Calculated properties

tetragonal TaNb2Sn (space group P4/mmm) was studied in r2SCAN, where its mean Ta Bader volume equals 18.6 Å³, its mean Nb Bader volume equals 17.2 Å³ and its mean Sn Bader volume equals 22.1 Å³.
Within r2SCAN, orthorhombic Sc5RuIn2 (space group Pbam) is found to have a mean Sc Bader volume of 13.2 Å³, a mean Ru Bader volume of 35.9 Å³ and a mean In Bader volume of 35.1 Å³.
Within r2SCAN, orthorhombic Zr3BTe (space group Cmcm) is found to have a mean Zr Bader volume of 16.6 Å³, a mean B Bader volume of 17.6 Å³ and a mean Te Bader volume of 30.3 Å³.
Within r2SCAN, orthorhombic copper indium sulfide (CuInS2) (space group Pnma) is found to have a mean Cu Bader volume of 13.9 Å³, a mean In Bader volume of 15.6 Å³ and a mean S Bader volume of 24.3 Å³.
Within r²SCAN+rVV10, CrSe2 (space group R3m) is found to have a mean Cr Bader volume of 10.1 Å³ and a mean Se Bader volume of 25.2 Å³.
TiTaW4 (space group Cmmm) was studied in r2SCAN, where its mean Ti Bader volume equals 9.7 Å³, its mean Ta Bader volume equals 15.3 Å³ and its mean W Bader volume equals 18.0 Å³.
Within r2SCAN, tetragonal Pd2Pt6In (space group P42/mnm) is found to have a mean Pd Bader volume of 14.3 Å³, a mean Pt Bader volume of 16.4 Å³ and a mean In Bader volume of 12.8 Å³.
Within r²SCAN+rVV10, trigonal NaSrYCl6 (space group P-31c) is found to have a mean Na Bader volume of 9.8 Å³, a mean Sr Bader volume of 18.9 Å³, a mean Y Bader volume of 13.8 Å³ and a mean Cl Bader volume of 35.2 Å³.
Within r²SCAN+rVV10, rhombohedral Cs8Au3Br4Cl (space group R-3m) is found to have a mean Cs Bader volume of 40.5 Å³, a mean Au Bader volume of 50.6 Å³, a mean Br Bader volume of 48.2 Å³ and a mean Cl Bader volume of 41.4 Å³.
rhombohedral Sc2AuSe (space group R-3m) was studied in r2SCAN, where its mean Sc Bader volume equals 11.3 Å³, its mean Au Bader volume equals 32.7 Å³ and its mean Se Bader volume equals 28.7 Å³.
tetragonal BaMg2InGe (space group I4mm) was studied in r2SCAN, where its mean Ba Bader volume equals 29.1 Å³, its mean Mg Bader volume equals 9.0 Å³, its mean In Bader volume equals 45.8 Å³ and its mean Ge Bader volume equals 42.8 Å³.
monoclinic Mo5Cr11 (space group Pm) was studied in r2SCAN, where its mean Mo Bader volume equals 16.5 Å³ and its mean Cr Bader volume equals 12.6 Å³.